Computed values

Calculations on L12 Ni₃Si (biaxially strained by -1% in the (001) plane) with GFN1-xTB (tight binding) yield an E(ε) − E(0) of 0.189 meV atom⁻¹ and an average in-plane stress (σxx + σyy)/2 (tensile > 0) of -0.772 GPa. Calculations on TaNiGe₂ (I4/mmm) with GGA-PBE yield an atomic volume of 15.1 Å^3/atom.